When perovskite SrTiO3 ((111) film at +1% biaxial strain, space group Cc, pseudocubic axes a ≤ b ≤ c) is calculated with DFT (LDA) (remark: not checked against measurements), the lattice parameter a is 3.868 Å, the lattice parameter b is 3.870 Å, the c lattice parameter is 3.870 Å, the cell volume per formula unit is 57.92 Å^3, the average M–X–M angle between connected octahedra is 170.1 degrees and the largest cell-angle deviation Δθ$_{max}$ from 90° is 0.7 degrees.
When wurtzite ZnO with 33.3% Mg on the cation sublattice ((0001) film at -1% biaxial strain, one quasi-random Zn32Mg16O48 cell) is calculated with DFT-PBEsol (remark: not checked against measurements), the lattice parameter a is 3.212 Å and the c-axis lattice constant is 5.232 Å.
When wurtzite GaN with Y on 8.33% of the cation sites ((0001) film at -3% biaxial strain, one quasi-random Ga44Y4N48 cell) is calculated with DFT (LDA) (remark: not checked against measurements), the lattice parameter a is 3.110 Å and the c-axis lattice constant is 5.279 Å.
We ran DFT (r2SCAN) on rock salt GaN with Mg on 8.33% of the cation sites and Si on 8.33% of the cation sites (stress-free, one quasi-random Ga40Mg4Si4N48 cell) (remark: not checked against measurements) and found that its lattice parameter a is 4.202 Å.